Calculated properties

compound; case; theory; remark; ¹⁷O quadrupole coupling C_Q (eQV_zz/h) [MHz]
amorphous InGaZnO_x (In/Ga/Zn molar ratio 1/4/1); "O atom (bonded to 2 In, 1 Ga and 1 Zn; 3.39 Å from the defect) at an O vacancy holding one H (charge +1; as H on metal; the missing O was bonded to 2 Ga; nearest metals Ga at 1.8 Å, Ga at 2.4 Å, Zn at 2.7 Å, Ga at 2.9 Å and Zn at 3.0 Å)"; LAK on r2SCAN geometries; "such values missed their lab check; a learned potential made the glass"; -3.06
amorphous InGaZnO_x (In/Ga/Zn molar ratio 2/1/3); O atom (bonded to 3 In and 1 Zn at 2.05 to 2.24 Å), defect-free, quenched sample 5; LAK on r2SCAN geometries; "such values missed their lab check; a learned potential made the glass"; -2.01